Computed values

With DD-r²SCAN, we obtain for Tc on Si's site in β-Si3N4 [P63/m] (net spin 1 μB at charge 0 and 0 μB at charge -1) a (0/-) CTL above the VBM of 3.67 eV and a (0/-) CTL below the CBM of 3.28 eV.
With DD-RSH-CAM, we obtain for a Pt dopant on a Ga site (Pt$_{Ga}$) in ordered Ga$_{0.25}$Al$_{0.75}$P [P-43m] (ordered alloy) (remark: spin-orbit coupling matters here, and is left out; less sure for a partly filled d or f shell; a charge may not be stable) a (2+/+) CTL above the VBM of 0.08 eV and a (2+/+) CTL below the CBM of 2.39 eV.
Calculations on a Sb–vacancy defect pair (Sb$_{Si}$–Vac$_{Si}$) in zinc-blende Si$_{0.5}$Ge$_{0.5}$ (atomically ordered alloy, net magnetization 2 μB/cell (q = -1), 1 μB/cell (q = -2)) with DD-r²SCAN (remark: the same atoms are lower as another defect; the spin is unsure; it has rearranged away from the named sites) yield a (-/2-) CTL above the VBM of 0.43 eV and a (-/2-) CTL below the CBM of 0.67 eV.
Calculations on a Fe–F defect pair (Fe$_{Ga}$–F$_{i}$) in GaN (gallium(III) nitride) (total magnetization (μB): 3 for q = +1, 4 for q = 0, metastable minimum for q = 0) with HISS (remark: the same atoms are lower as another defect; may be a broken-symmetry spin state; the pair isn't bound at some charges; this method missed its lab check) yield a (+/0) CTL above the VBM of 0.36 eV and a (+/0) CTL below the CBM of 3.70 eV.
Calculations on P on Si's site next to interstitial H in α-quartz SiO2 [P3221] (net spin 1 μB at charge -1 and 0 μB at charge -2, in a metastable form at charge -1) with HSE06 (remark: one charge is never the lowest (negative U); the pair isn't bound at some charges) yield a (-/2-) CTL above the VBM of 4.84 eV and a (-/2-) CTL below the CBM of 2.98 eV.
Calculations on a Li dopant on an Y site (Li$_{Y}$) in YAl$_{3}$N$_{4}$ [Cm] (ordered alloy) with DD-RSH-CAM (remark: a charge may not be stable; not converged with the cell's size) yield a (0/-) CTL above the VBM of 2.33 eV and a (0/-) CTL below the CBM of 1.93 eV.
With HSE06, we obtain for Cu on Zn's site in MgZnO2 [Pmc21] (an ordered alloy) (remark: less sure for a partly filled d or f shell; the host's gap may be too narrow; this method missed its lab check) a (+/0) CTL above the VBM of 0.62 eV, a (+/0) CTL below the CBM of 3.24 eV, a (0/-) CTL above the VBM of 3.39 eV and a (0/-) CTL below the CBM of 0.47 eV.
Calculations on a Ca–Ge defect pair (Ca$_{Y}$–Ge$_{Y}$) in cubic yttrium(III) oxide (ground-state configuration in each charge state) with r2SCAN (remark: one charge would lose its carrier to a band; not checked against measurements) yield a (2+/+) CTL above the VBM of -0.12 eV, a dε(+2/+1)/dP, referenced to the VBM of -17 meV/GPa and a ∂(E$_{CBM}$ − ε(+2/+1))/∂P of 45 meV/GPa.
With HSE06, we obtain for a W dopant on a Ge site (W$_{Ge}$) in ordered GeSe$_{0.25}$S$_{0.75}$ [P-1] (alloy with ordered site occupancy, 2i crystallographic site with 3 adjacent sulfur atoms, 2.44 Å away on average) (remark: spin-orbit coupling matters here, and is left out; less sure for a partly filled d or f shell) a (+/0) CTL above the VBM of 0.79 eV, a (+/0) CTL below the CBM of 0.85 eV, a (0/-) CTL above the VBM of 1.08 eV, a (0/-) CTL below the CBM of 0.55 eV, a (-/2-) CTL above the VBM of 1.32 eV and a (-/2-) CTL below the CBM of 0.32 eV.
With DD-r²SCAN, we obtain for Ti on Hf's site next to interstitial H in monoclinic HfO2 [P21/c] (net spin 0 μB at charge -1 and 1 μB at charge -2, in a metastable form at charge -1) (remark: one charge is never the lowest (negative U); the pair isn't bound at some charges) a (-/2-) CTL above the VBM of 4.22 eV and a (-/2-) CTL below the CBM of 2.36 eV.
With PBEsol on r²SCAN geometries, we obtain for an excess Mo atom in non-crystalline La$_{2}$Si$_{2}$O$_{7}$ (mean of per-cell minimum-energy sites) (remark: not checked against measurements; a learned potential made the glass) a (5+/4+) CTL above the VBM of 1.90 eV, a (4+/3+) CTL above the VBM of 2.60 eV, a (3+/2+) CTL above the VBM of 3.04 eV, a (2+/+) CTL above the VBM of 3.18 eV and a (+/0) CTL above the VBM of 3.42 eV.
Calculations on Mg_Mo point defect in suspended monolayer 2H-MoSe$_{2}$ with HSE06 (remark: a charge is only barely stable; such values missed their lab check) yield a (+/0) CTL above the VBM of 0.07 eV, a (+/0) CTL below the CBM of 1.90 eV and a position of the +1/0 defect transition level relative to E$_{vac}$ of -5.65 eV.
Calculations on a vanadium dopant on an Y site in rhombohedral yttrium oxide fluoride with HSE06 (remark: less sure for a partly filled d or f shell; a charge may not be stable; the carriers may be the host's own; the host's gap may be too narrow; this method missed its lab check) yield a (2-/3-) CTL above the VBM of 6.42 eV and a (2-/3-) CTL below the CBM of 0.22 eV.
Calculations on a Ru interstitial (Ru$_{i}$) in Si$_{2}$CN$_{4}$ (silicon carbodiimide nitride) [Aea2] with G0W0 from r²SCAN + r²SCAN relaxation energies (remark: a lower state may be missing; less sure for a partly filled d or f shell; a charge may not be stable; an unsure finite-size correction; the carriers may be the host's own; the host's gap may be too narrow; not converged with the cell's size; not checked against measurements) yield a (3+/2+) CTL above the VBM of 0.73 eV.
Calculations on the F adatom on freestanding monolayer 2H-MoS$_{2}$ under 4% biaxial tensile strain with rev-vdW-DF2 (remark: a shallow level, mostly set by the cell's size; such values missed their lab check) yield a (+/0) CTL above the VBM of 0.35 eV, a (+/0) CTL below the CBM of 0.56 eV and a position of the +1/0 defect transition level relative to E$_{vac}$ of -5.59 eV.
Calculations on a Li dopant on an Al site (Li$_{Al}$) in corundum (aluminium oxide) (net magnetization 0 μB (q = 0), 1 μB (q = -1)) with HISS (remark: this method missed its lab check) yield a (0/-) CTL above the VBM of 1.72 eV and a (0/-) CTL below the CBM of 7.73 eV.
Calculations on a Be dopant on a Ge site (Be$_{Ge}$) in rutile germanium oxide [P4$_{2}$/mnm] with DD-RSH-CAM (remark: the host's gap may be too wide) yield a (0/2-) CTL above the VBM of 2.27 eV and a (0/2-) CTL below the CBM of 2.93 eV.
Calculations on Ru on Si's site in ZrSiO4 [I41/amd] with HSE06 (remark: less sure for a partly filled d or f shell; a charge may not be stable; the carriers may be the host's own; the host's gap may be too narrow) yield a (3-/4-) CTL above the VBM of 6.25 eV and a (3-/4-) CTL below the CBM of 0.21 eV.
Calculations on Cr on Al's site in rhombohedral LaAlO3 [R-3c] (in its lowest form at each charge) with DD-r²SCAN (remark: not checked against measurements) yield a (2+/+) CTL above the VBM of 0.61 eV.
Calculations on a B dopant on an Al site (B$_{Al}$) in ordered Ga$_{0.125}$Al$_{0.875}$N [Cm] (chemically ordered alloy, 4b site, 4 N neighbors, mean bond length 1.89 Å) with HSE06 (remark: the host's gap may be too narrow) yield a (+/0) CTL above the VBM of 0.51 eV and a (+/0) CTL below the CBM of 4.72 eV.
Calculations on Pt on Al's site in Al4Sb3As [P-43m] (an ordered alloy) with DD-RSH-CAM (remark: spin-orbit coupling matters here, and is left out; less sure for a partly filled d or f shell) yield a (+/0) CTL above the VBM of 0.38 eV, a (+/0) CTL below the CBM of 1.09 eV, a (0/-) CTL above the VBM of 0.76 eV and a (0/-) CTL below the CBM of 0.72 eV.
Calculations on a Ni dopant on a Ti site (Ni$_{Ti}$) in ordered PbZr$_{0.5}$Ti$_{0.5}$O$_{3}$ [R3m] with DD-RSH-CAM (remark: less sure for a partly filled d or f shell; this method missed its lab check) yield a (2+/2-) CTL above the VBM of 0.62 eV and a (2+/2-) CTL below the CBM of 3.80 eV.
With r²SCAN+rVV10+SOC, we obtain for silicon atom replacing selenium in a free-standing GaSe monolayer (remark: such values missed their lab check) a (2+/+) CTL above the VBM of -0.98 eV, a (2+/+) CTL below the CBM of 3.55 eV, a position of the +2/+1 defect transition level relative to E$_{vac}$ of -7.04 eV, a (+/0) CTL above the VBM of -0.12 eV, a (+/0) CTL below the CBM of 2.69 eV and a position of the +1/0 defect transition level relative to E$_{vac}$ of -6.18 eV.
With r2SCAN, we obtain for a Ga–vacancy defect pair (Ga$_{Zn}$–Vac$_{Zn}$) in InGaZnO$_{4}$ (indium gallium zinc oxide) [P2/m] (ordered cations, spin moment of 1 μB in the +2 charge state and 0 μB in the +1 charge state) (remark: one charge is never the lowest (negative U); this method missed its lab check) a (2+/+) CTL above the VBM of 0.08 eV and a (2+/+) CTL below the CBM of 1.72 eV.